Within PBEsol on HSE06 geometries, Cu at an interstitial site in quartz (silica) (space group P3₂21) (charge 0, spin 1/2, about C2 symmetry, nucleus: Si with 4 O at 1.64 to 1.71 Å and 1 Cu at 2.33 Å, 2.33 Å from the atom with the most spin) (remark: this charge is never the stable one; the isotropic part lacks core polarization) is found to have an isotropic ²⁹Si hyperfine coupling a of -186 MHz and an axial ²⁹Si hyperfine coupling b (A∥ = a + 2b) of -13.3 MHz.